Calculated properties

Task: estimate the DD-PBE0 on HSE06 geometries result for substitutional Li on the Ga site paired with substitutional Fe on the Ga site in wurtzite gallium nitride (P63mc) (charge -2, spin 5/2, about Cs symmetry, nucleus: Ga with 4 N at 1.93 to 1.96 Å, 3.18 Å from the atom with the most spin, mean of 2 alike).
Answer: ⁶⁹Ga quadrupole coupling constant -6.42 MHz and spin-up minus spin-down electron count in the atom's Voronoi cell 0.009 electrons

Q: What does r²SCAN on HSE06 geometries give for a vacancy of O next to a vacancy of O in beta-Ga2O3 (C2/m) (charge +1, spin 1/2, on the O site with 3 Ga at a mean 1.91 Å and the O site with 3 Ga at a mean 1.87 Å, about C1 symmetry, nucleus: Ga with 5 O at 1.91 to 2.04 Å, 3.34 Å from the atom with the most spin) (remark: this charge is never the stable one)?
A: The ⁶⁹Ga quadrupole coupling constant is 28.8 MHz and the spin-up minus spin-down electron count in the atom's Voronoi cell is 0.098 electrons.